DFT-r2SCAN gives Cr1 Ge1 Mo2 [P4$_{2}$/mmc] a real part of the dielectric function at 633 nm of 2.5 and an absorptive part ε$_{2}$ of the complex permittivity for 633 nm light of 33.
DFT-r2SCAN gives shandite-type Ni$_{3}$In$_{2}$Se$_{2}$ a real part of the dielectric function at 633 nm of 5.1 and an absorptive part ε$_{2}$ of the complex permittivity for 633 nm light of 14.
DFT-r2SCAN predicts that Ba1 Ca1 Mg2 Si2 [P-3m1] has a real part of the dielectric function at 633 nm of 11 and an absorptive part ε$_{2}$ of the complex permittivity for 633 nm light of 19.
DFT-r2SCAN predicts that Ca2IrCu3Ga4 [P-4m2] has a real part of the dielectric function at 633 nm of -15 and an absorptive part ε$_{2}$ of the complex permittivity for 633 nm light of 15.
DFT-r2SCAN gives Rh4 Sb4 Sr3 [Immm] a real part of the dielectric function at 633 nm of -2.3 and an absorptive part ε$_{2}$ of the complex permittivity for 633 nm light of 12.
DFT-r2SCAN gives ScZnGa6 [Cmmm] a real part of the dielectric function at 633 nm of -30 and an absorptive part ε$_{2}$ of the complex permittivity for 633 nm light of 35.
DFT-r2SCAN predicts that Ir1 Ni3 [Pm-3m] has a real part of the dielectric function at 633 nm of -16 and an absorptive part ε$_{2}$ of the complex permittivity for 633 nm light of 28.
DFT-r2SCAN predicts that MgRh2As [P4/mmm] has a real part of the dielectric function at 633 nm of 4.3 and an absorptive part ε$_{2}$ of the complex permittivity for 633 nm light of 21.
DFT-r2SCAN predicts that Ni5 Sr2 Zn12 [R-3m] has a real part of the dielectric function at 633 nm of -6.8 and an absorptive part ε$_{2}$ of the complex permittivity for 633 nm light of 16.
DFT-r2SCAN predicts that Zr2Pd3 [I4/mmm] has a real part of the dielectric function at 633 nm of 2.6 and an absorptive part ε$_{2}$ of the complex permittivity for 633 nm light of 9.6.
DFT-r2SCAN gives Fe1 Ir1 Ru1 Ti1 [F-43m] a real part of the dielectric function at 633 nm of 11 and an absorptive part ε$_{2}$ of the complex permittivity for 633 nm light of 30.
DFT-r2SCAN gives Ag5 Sc1 Y4 [P4/mmm] a real part of the dielectric function at 633 nm of -3.5 and an absorptive part ε$_{2}$ of the complex permittivity for 633 nm light of 6.4.
DFT-r2SCAN gives SrNiAl9 [P63/mmc] a real part of the dielectric function at 633 nm of -11 and an absorptive part ε$_{2}$ of the complex permittivity for 633 nm light of 38.
DFT-r2SCAN predicts that Co5 Fe3 [Im-3m] has a real part of the dielectric function at 633 nm of -0.52 and an absorptive part ε$_{2}$ of the complex permittivity for 633 nm light of 16.
DFT-r2SCAN gives Nb3W2Mo3 [Immm] a real part of the dielectric function at 633 nm of -3.7 and an absorptive part ε$_{2}$ of the complex permittivity for 633 nm light of 26.
DFT-r2SCAN gives Ca1 Ni1 Y1 [Cmcm] a real part of the dielectric function at 633 nm of -5.0 and an absorptive part ε$_{2}$ of the complex permittivity for 633 nm light of 15.